Computed values

When Al1 Cd1 Rh2 (Fm-3m, no. 225) is calculated with HISS, the calculated E_gap is 0.00 eV.

When Al2 B2 Ga1 N5 (R3m, no. 160) (-2.25% biaxial strain in the (0001) plane) is calculated with v2-sregTM, the calculated E_gap is 2.33 eV.